compound; symmetry; functional; ΔE_mix vs. C2/m ScInN2 and C2/m ScAlN2 [meV per atom]
Sc3Al2InN6; Cm; vdW-DF2; 30.29